We ran PBEsol on polar orthorhombic (Pca21) ZrO2 with La on 6.25% of the cation sites and Mo on 3.12% of the cation sites (stress-free, single Zr29La2MoO64 special quasirandom structure, collective polarization reversal through the nonpolar tetragonal intermediate) (remark: the same calculation in r2SCAN+rVV10 missed its lab check; real films switch at far lower fields) and found that its Ec,int from the path's maximum slope, forward direction is 13.7 MV/cm and its intrinsic coercive field from the maximum slope of the switching path, backward is 10.5 MV/cm.

When orthorhombic (oIII, Pca2_1) Hf0.5Zr0.5O2 with 1.56% of its oxygen sites left vacant without charge compensation ((001) film, 0% biaxial strain, Hf16Zr16O63 SQS cell, homogeneous polarization switching via Pbcm with O crossing the cation planes) is calculated with PBEsol (remark: the same calculation in r2SCAN+rVV10 missed its lab check; real films switch at far lower fields), the Ec,int from the path's maximum slope, forward direction is 15.7 MV/cm and the intrinsic coercive field from the maximum slope of the switching path, backward is 15.8 MV/cm.

When HfO2 (polar orthorhombic Pca2₁) doped with Gd on 6.25% of the cation sublattice and charge-balanced by vacancies on 1.56% of O sites ((111) film, 0% biaxial strain, Hf30Gd2O63 SQS cell, homogeneous polarization switching via Pbcm with O crossing the cation planes) is calculated with LDA (remark: the same calculation in r2SCAN+rVV10 missed its lab check; real films switch at far lower fields), the Ec,int from the path's maximum slope, forward direction is 19.5 MV/cm and the intrinsic coercive field from the maximum slope of the switching path, backward is 18.9 MV/cm.

When wz-ZnO with a cation-site Be concentration of 25% (uniform switching path through layered-hexagonal, (0001) film, ε_biax = -1%, one quasirandom Zn36Be12O48 cell) is calculated with PBEsol (remark: the same calculation in r2SCAN+rVV10 missed its lab check; real films switch at far lower fields), the Ec,int from the path's maximum slope, forward direction is 33.8 MV/cm and the intrinsic coercive field from the maximum slope of the switching path, backward is 35.0 MV/cm.

When polar orthorhombic (Pca21) ZrO2 with Ca on 6.25% of the cation sites and W on 6.25% of the cation sites (stress-free, one quasi-random Zr28Ca2W2O64 cell, uniform polarization reversal through the tetragonal structure) is calculated with r2SCAN (remark: the same calculation in r2SCAN+rVV10 missed its lab check; real films switch at far lower fields), the Ec,int from the path's maximum slope, forward direction is 4.8 MV/cm and the intrinsic coercive field from the maximum slope of the switching path, backward is 4.7 MV/cm.

We ran LDA on wurtzite Zn0.67Mg0.33O with Ce on 4.17% of the cation sites and compensating vacancies on 4.17% of the cation sites (stress-free, one quasi-random Zn28Mg16Ce2O48 cell, uniform polarization reversal through the layered hexagonal structure) (remark: the same calculation in r2SCAN+rVV10 missed its lab check; real films switch at far lower fields) and found that its Ec,int from the path's maximum slope, forward direction is 7.7 MV/cm and its intrinsic coercive field from the maximum slope of the switching path, backward is 10.2 MV/cm.

We ran r2SCAN+rVV10 on polar orthorhombic (Pca21) ZrO2 with Eu on 6.25% of the cation sites and compensating vacancies on 1.56% of the O sites (stress-free, one quasi-random Zr30Eu2O63 cell, uniform polarization reversal through the tetragonal structure) (remark: this method missed its lab check; real films switch at far lower fields) and found that its Ec,int from the path's maximum slope, forward direction is 7.1 MV/cm and its intrinsic coercive field from the maximum slope of the switching path, backward is 5.1 MV/cm.

We ran PBEsol on wurtzite-type AlN with beryllium substituted on 8.33% and hafnium on 8.33% of the cation sites (no applied stress, one quasirandom Al40Be4Hf4N48 supercell, single-domain homogeneous reversal by way of the h-BN-type structure) (remark: the same calculation in r2SCAN+rVV10 missed its lab check; real films switch at far lower fields) and found that its Ec,int from the path's maximum slope, forward direction is 18.0 MV/cm and its intrinsic coercive field from the maximum slope of the switching path, backward is 18.8 MV/cm.

We ran LDA on wz-ZnO with a cation-site Ca concentration of 25% (uniform switching path through layered-hexagonal, (0001) film, ε_biax = -2%, one quasirandom Zn36Ca12O48 cell) (remark: the same calculation in r2SCAN+rVV10 missed its lab check; real films switch at far lower fields) and found that its Ec,int from the path's maximum slope, forward direction is 53.7 MV/cm and its intrinsic coercive field from the maximum slope of the switching path, backward is 50.9 MV/cm.

We ran r2SCAN on polar orthorhombic (Pca21) HfO2 with Si on 3.12% of the cation sites and Ti on 3.12% of the cation sites (fully relaxed at zero stress, one Hf30SiTiO64 special quasirandom structure, uniform switching path that exchanges the polar and spacer layers) (remark: the same calculation in r2SCAN+rVV10 missed its lab check; real films switch at far lower fields) and found that its Ec,int from the path's maximum slope, forward direction is 13.6 MV/cm and its intrinsic coercive field from the maximum slope of the switching path, backward is 11.3 MV/cm.

When polar orthorhombic (Pca21) HfO2 with Sn on 6.25% of the cation sites ((001) film at 0% biaxial strain, one quasi-random Hf30Sn2O64 cell, uniform polarization reversal with the polar and spacer layers swapping roles) is calculated with r2SCAN+rVV10 (remark: this method missed its lab check; real films switch at far lower fields), the Ec,int from the path's maximum slope, forward direction is 17.1 MV/cm and the intrinsic coercive field from the maximum slope of the switching path, backward is 17.5 MV/cm.

When polar orthorhombic (Pca21) HfO2 with Ca on 3.12% of the cation sites and Nb on 6.25% of the cation sites (fully relaxed at zero stress, one Hf29Nb2CaO64 special quasirandom structure, uniform switching path that exchanges the polar and spacer layers) is calculated with r2SCAN+rVV10 (remark: this method missed its lab check; another path to the same state is lower; real films switch at far lower fields), the Ec,int from the path's maximum slope, forward direction is 15.2 MV/cm and the intrinsic coercive field from the maximum slope of the switching path, backward is 14.4 MV/cm.

When Hf0.5Zr0.5O2 (polar orthorhombic Pca2₁) doped with Zn on 3.12% of the cation sublattice and charge-balanced by vacancies on 1.56% of O sites ((001)-oriented film at 0% epitaxial strain, biaxial, one Zr16Hf15ZnO63 special quasirandom structure, uniform switching through the t-phase) is calculated with r2SCAN (remark: the same calculation in r2SCAN+rVV10 missed its lab check; real films switch at far lower fields), the Ec,int from the path's maximum slope, forward direction is 11.3 MV/cm and the intrinsic coercive field from the maximum slope of the switching path, backward is 10.2 MV/cm.

When HfO2 (polar orthorhombic Pca2₁) doped with La on 6.25% of the cation sublattice and charge-balanced by vacancies on 1.56% of O sites ((001)-oriented film at +1% epitaxial strain, biaxial, one Hf30La2O63 special quasirandom structure, uniform switching through the t-phase) is calculated with LDA (remark: the same calculation in r2SCAN+rVV10 missed its lab check; the tetragonal structure is no minimum here, so the path may pass by others; real films switch at far lower fields), the Ec,int from the path's maximum slope, forward direction is 12.8 MV/cm and the intrinsic coercive field from the maximum slope of the switching path, backward is 9.5 MV/cm.

We ran r2SCAN on anion-doped polar o-ZrO2 with 3.12% of the anion sites occupied by N and 1.56% of the O sites vacant as charge compensation ((001) film at -2% biaxial strain (Zr32O61N2 cell), homogeneous reversal with exchange of polar and spacer layer roles) (remark: the same calculation in r2SCAN+rVV10 missed its lab check; real films switch at far lower fields) and found that its Ec,int from the path's maximum slope, forward direction is 8.7 MV/cm and its intrinsic coercive field from the maximum slope of the switching path, backward is 5.2 MV/cm.

When aluminum-doped wurtzite ZnO (8.33% of the cation sites) with 4.17% compensating cation vacancies (no applied stress, one quasirandom Zn42Al4O48 supercell, single-domain homogeneous reversal by way of the h-BN-type structure) is calculated with PBEsol (remark: the same calculation in r2SCAN+rVV10 missed its lab check; real films switch at far lower fields), the Ec,int from the path's maximum slope, forward direction is 17.4 MV/cm and the intrinsic coercive field from the maximum slope of the switching path, backward is 16.5 MV/cm.

When HfO2 (polar orthorhombic Pca2₁) doped with In on 6.25% of the cation sublattice and charge-balanced by vacancies on 1.56% of O sites (+2% biaxially strained (111) film, disorder represented by a single Hf30In2O63 SQS, concerted polarization flip, polar and spacer layers exchanging roles) is calculated with r2SCAN+rVV10 (remark: this method missed its lab check; another path to the same state is lower; real films switch at far lower fields), the Ec,int from the path's maximum slope, forward direction is 14.2 MV/cm and the intrinsic coercive field from the maximum slope of the switching path, backward is 15.2 MV/cm.

We ran PBEsol on polar orthorhombic (Pca21) ZrO2 with Y on 6.25% of the cation sites and Nb on 6.25% of the cation sites (+2% biaxially strained (001) film, disorder represented by a single Zr28Y2Nb2O64 SQS, concerted polarization flip, polar and spacer layers exchanging roles) (remark: the same calculation in r2SCAN+rVV10 missed its lab check; real films switch at far lower fields) and found that its Ec,int from the path's maximum slope, forward direction is 22.6 MV/cm and its intrinsic coercive field from the maximum slope of the switching path, backward is 25.8 MV/cm.

We ran PBEsol on polar orthorhombic (Pca21) HfO2 with Sr on 6.25% of the cation sites and compensating vacancies on 3.12% of the O sites ((111) film at 0% biaxial strain, one quasi-random Hf30Sr2O62 cell, uniform polarization reversal with oxygen crossing the cation planes, through Pbcm) (remark: the same calculation in r2SCAN+rVV10 missed its lab check; real films switch at far lower fields) and found that its Ec,int from the path's maximum slope, forward direction is 19.4 MV/cm and its intrinsic coercive field from the maximum slope of the switching path, backward is 18.4 MV/cm.

We ran r2SCAN on orthorhombic (oIII, Pca2_1) ZrO2 with 1.56% of its oxygen sites left vacant without charge compensation ((001) film at +2% biaxial strain (Zr32O63 cell), homogeneous reversal with exchange of polar and spacer layer roles) (remark: the same calculation in r2SCAN+rVV10 missed its lab check; real films switch at far lower fields) and found that its Ec,int from the path's maximum slope, forward direction is 26.5 MV/cm and its intrinsic coercive field from the maximum slope of the switching path, backward is 21.1 MV/cm.

We ran LDA on wurtzite-type AlN with gallium substituted on 4.17% and lanthanum on 4.17% of the cation sites (no applied stress, one quasirandom Al44Ga2La2N48 supercell, single-domain homogeneous reversal by way of the h-BN-type structure) (remark: the same calculation in r2SCAN+rVV10 missed its lab check; real films switch at far lower fields) and found that its Ec,int from the path's maximum slope, forward direction is 29.9 MV/cm and its intrinsic coercive field from the maximum slope of the switching path, backward is 30.2 MV/cm.

We ran PBEsol on polar orthorhombic (Pca21) Hf0.5Zr0.5O2 with Ce on 12.5% of the cation sites ((111) film at 0% biaxial strain, one quasi-random Hf14Zr14Ce4O64 cell, uniform polarization reversal with oxygen crossing the cation planes, through Pbcm) (remark: the same calculation in r2SCAN+rVV10 missed its lab check; real films switch at far lower fields) and found that its Ec,int from the path's maximum slope, forward direction is 15.1 MV/cm and its intrinsic coercive field from the maximum slope of the switching path, backward is 15.2 MV/cm.

We ran r2SCAN+rVV10 on wurtzite-type ZnO with sodium substituted on 25% and indium on 25% of the cation sites (no applied stress, one quasirandom Zn24Na12In12O48 supercell, single-domain homogeneous reversal by way of the h-BN-type structure) (remark: this method missed its lab check; real films switch at far lower fields) and found that its Ec,int from the path's maximum slope, forward direction is 3.0 MV/cm and its intrinsic coercive field from the maximum slope of the switching path, backward is 4.9 MV/cm.

When Pca2₁ ZrO2 with 6.25% Sn on the cation sites ((111) film, -2% biaxial strain, Zr30Sn2O64 SQS cell, homogeneous polarization switching via Pbcm with O crossing the cation planes) is calculated with LDA (remark: the same calculation in r2SCAN+rVV10 missed its lab check; real films switch at far lower fields), the Ec,int from the path's maximum slope, forward direction is 12.9 MV/cm and the intrinsic coercive field from the maximum slope of the switching path, backward is 13.0 MV/cm.